According to optB86b-vdW, calcium magnesium orthosilicate olivine has an elastic stiffness coefficient c33 of 222 GPa, an elastic stiffness coefficient c44 of 61.0 GPa and an elastic stiffness coefficient c66 of 49.4 GPa.
According to LAK, HgIn2Te4 (I-42m) has an elastic stiffness coefficient c33 of 35.4 GPa, an elastic stiffness coefficient c44 of 17.5 GPa and an elastic stiffness coefficient c66 of 23.5 GPa. Experimentally, it has a C33 of 44.7 GPa (defect stannite, single crystal, ultrasonic pulse superposition), a C44 of 21.4 GPa (defect stannite, single crystal, 77 K, ultrasonic) and a C66 of 24.1 GPa (defect stannite, single crystal, ultrasonic pulse superposition).
According to B3LYP, rock-salt europium sulfide has an elastic stiffness coefficient c33 of 110 GPa, an elastic stiffness coefficient c44 of 28.5 GPa and an elastic stiffness coefficient c66 of 28.5 GPa. Experimentally, it has a C44 of 27.3 GPa (NaCl type, single crystal).
According to r2SCAN, rock-salt silver bromide (Fm-3m, #225) has an elastic stiffness coefficient c33 of 66.3 GPa, an elastic stiffness coefficient c44 of 7.5 GPa and an elastic stiffness coefficient c66 of 7.5 GPa. In experiments on AgBr (Fm-3m), the C44 is 7.2 GPa (rock-salt, single crystal, 300 K).